According to r²SCAN on r²SCAN+rVV10 geometries, a Cl atom (bonded to Mo) of intact adsorbed MoCl5 on bare (111)-oriented rhodium surface (1.01 nm⁻² coverage) (remark: includes a rearrangement of the slab; a charge-transfer final state, so the main line may lie higher) has a Bader charge of Cl (with the core hole, counting its charge) of 0.03 e and an adsorbate's gain of Bader electrons with the core hole (which overstates the charge transfer) of 0.89.